Simulation summary

compound, case, theory, remark, elastic constant C11 [GPa], elastic constant C22 [GPa], elastic constant C33 [GPa], elastic constant C23 [GPa], elastic constant C13 [GPa], elastic constant C12 [GPa]
polar orthorhombic (Pca21) HfO2 with La on 12.5% of the cation sites and Ta on 12.5% of the cation sites, "stress-free, one quasi-random Hf24La4Ta4O64 cell, single domain, axis 1 the long one and 3 along the polarization as counted from fluorite", PBEsol, not checked against measurements; the polar phase is strongly distorted, 194, 336, 318, 120, 60, 83
Sn-doped polar orthorhombic (Pca2_1) ZrO2 with Sn on 6.25% of the cation sites and uncompensated vacancies on 1.56% of the O sites, "no applied stress, random alloy modelled by one Zr30Sn2O63 SQS, single-domain, axis convention: 1 the longest axis, 3 parallel to P on the fluorite-referenced branch", r²SCAN, not checked against measurements, 309, 358, 357, 116, 82, 113